First-principles data

La2ZnPdO6 (space group P21/c), Li on Zn's site, in equilibrium with the phases into which the crystal would decompose by r²SCAN with HSE06 band edges (remark: further charges may be stable) -> defect formation energy at the valence band maximum (q = 0) 1.31 eV, defect formation energy at the valence band maximum (q = -1) 1.62 eV
C₁₆H₁₁Cl₄CsO₆ (space group P1̄) by HSE -> computed band gap energy Eg of the free-standing monolayer 4.52 eV
AgIn2PSe2 (space group I-4m2), Se vacancy, in the growth that favours it most by r²SCAN+rVV10 with HSE06 band edges -> ΔHf (EF = E_VBM + Eg/2) 1.59 eV
zircon-type ScVO₄ (space group I4₁/amd), interstitial hydrogen by HSE (remark: further charges may be stable) -> ε(+1/0) − Ev 3.10 eV, Ec − ε(+1/0) 1.15 eV
HfSiO4 (space group I41/amd), B on Si's site next to Si on Hf's site by r²SCAN -> metastable ε(+1/0) − Ev -0.27 eV
orthorhombic Y2Mo3O12 (space group Pbcn), (100) surface, ending in O over O and MoO, from the bulk band edges by r²SCAN -> CBM depth below vacuum 3.99 eV
GeSi7 (space group P-43m), (100) surface, ending in GeSi over 2 Si, from the bulk band edges by HSE -> ionization potential (IP) 5.12 eV
cubic Y₂O₃, lithium at the yttrium position, on the 8a site, fractional coordinates 0, 0, 0 by r²SCAN with HSE06 band edges -> full width at half maximum of the emission band at 300 K for electron capture at charge -1 0.66 eV
SnPO₃F (space group P2₁/c), indium at the tin position by r²SCAN+rVV10 with HSE06 band edges -> ε(+1/0) − Ev 1.37 eV, Ec − ε(+1/0) 3.08 eV, ε(0/−1) − Ev 1.90 eV, Ec − ε(0/−1) 2.55 eV
YSc3Se6 (space group P21/m), Se vacancy, site 2e at 0.45 0.25 0.11, in the growth that favours it most by r²SCAN with HSE06 band edges (remark: further charges may be stable) -> ΔHf (EF = E_VBM + Eg/2) 0.31 eV
cubic perovskite LaAlO₃, (210) face, terminated by half a layer of LaO, with AlO₂ beneath, from the bulk band edges by HSE -> CBM depth below vacuum 1.32 eV
Mn₂CrO₅ (space group P1̄), (3̄22) face, Mn₂CrO₅-terminated, with Mn₂CrO₅ beneath by r²SCAN -> Mn magnetic moment (topmost sites, within atomic spheres) 3.11 μ_B
C₁₂H₁₆CaK₂N₁₂O₁₆ (space group C2/m), barium at the potassium position, in equilibrium with the competing phases the host would decompose into by r²SCAN+rVV10 with HSE06 band edges (remark: further charges may be stable) -> defect formation energy at the valence band maximum (q = +1) -2.85 eV, defect formation energy at the valence band maximum (q = 0) 1.88 eV
La2Sn0.2Zr1.8O7 (space group Fd-3m), random alloy by r²SCAN -> volume 14.3 Å3/atom
Mg₂TeSe (space group P3m1), lithium at the magnesium position, Wyckoff site 1a, (x, y, z) = (0, 0, 0), atomic chemical potentials minimizing the defect formation energy by r²SCAN+rVV10 with HSE06 band edges (remark: further charges may be stable) -> defect formation energy at the valence band maximum (q = 0) 1.08 eV, defect formation energy at the valence band maximum (q = -1) 1.62 eV
Ga₂TeS₂ (space group Cc), magnesium at the gallium position, Wyckoff site 4a, (x, y, z) = (0.15, 0.41, 0.48), atomic chemical potentials minimizing the defect formation energy by r²SCAN+rVV10 with HSE06 band edges (remark: further charges may be stable) -> defect formation energy at the valence band maximum (q = +1) 1.87 eV, defect formation energy at the valence band maximum (q = 0) 1.49 eV, defect formation energy at the valence band maximum (q = -1) 2.01 eV
Ta₂N (space group P3̄1m), dilute oxygen at the nitrogen position by r²SCAN -> solution energy at the solubility limit 0.96 eV, misfit volume ΔV 0.7 Å³ per solute atom
SnIr₂S₅ (space group P2/m) by HSE -> computed band gap energy Eg of the free-standing monolayer 2.00 eV
Zr₃ZnIn₂ (space group P4/mmm), (100) face, ZnIn₂-terminated, with 3 Zr beneath by r²SCAN -> workfunction 4.25 eV
BaMgO₂ (space group Cmcm), barium interstitial by DD-RSH-CAM (remark: further charges may be stable) -> ε(+2/+1) − Ev 5.44 eV, Ec − ε(+2/+1) 0.80 eV
wurtzite GaN (space group P6₃mc) by r²SCAN -> computed direct gap Eg^dir 2.35 eV; vs experimental value: band gap 3.5 eV (wurtzite, 300 K)
zinc blende GaAs (space group F4̄3m), vacancy–oxygen defect pair (V_As–O_As) by HSE (remark: the host may rearrange around O_As–v_As(+2); O_As–v_As can rearrange into a lower defect) -> net magnetic moment of the defect with charge +2 0 μ_B
BiIn₂GaS₆ (space group P2₁/m), self-localized hole by r²SCAN+rVV10 (remark: no self-trapped carrier was found) -> stabilisation energy of the self-trapped state 0.00 eV
Ba₂ZrTiO₆ (space group Fm3̄m), (110) face, terminated by 2 O, with Ba₂ZrTiO₂ beneath, from the bulk band edges by r²SCAN -> CBM depth below vacuum 3.65 eV
RhHfTe₄ (space group P2/m) by r²SCAN+rVV10 -> computed VBM–CBM gap 0.00 eV
In0.733Ru0.267Sb (space group F-43m), random alloy by r²SCAN+rVV10 -> heat of formation 0.06 eV atom⁻¹
Nb6RuPd (space group Pm-3), (111) surface, ending in 3 Nb over Ru by r²SCAN -> workfunction 3.65 eV
alpha-Si₃N₄ (space group P31c), strontium at the silicon position, Wyckoff site 6c, atomic coordinates 0.08, 0.51, 0 by DD-RSH-CAM -> full width at half maximum of the emission band at 300 K for electron capture at charge -1 0.74 eV
hexagonal perovskite Ba₅Ta₄O₁₅, tungsten at the tantalum position, Wyckoff site 2c, atomic coordinates 0, 0, 0.31 by r²SCAN with HSE06 band edges (remark: further charges may be stable) -> number of unpaired electrons per defect of charge +1 0.00, number of unpaired electrons per defect of charge 0 1
ZnZrNb2O8 (space group P2), Zr on Zn's site, in the growth that favours it most by r²SCAN with HSE06 band edges (remark: further charges may be stable) -> ΔHf (EF = E_VBM + Eg/2) -2.66 eV
AlV₃O₉ (space group C2/c), (100) face, terminated by half a layer of Al, with O beneath, from the bulk band edges by HSE -> ionization potential (IP) 9.28 eV
monoclinic Ga₂O₃, silicon–calcium defect pair (Si_Ga–Ca_Ga) by r²SCAN -> ε(+1/0) − Ev -0.09 eV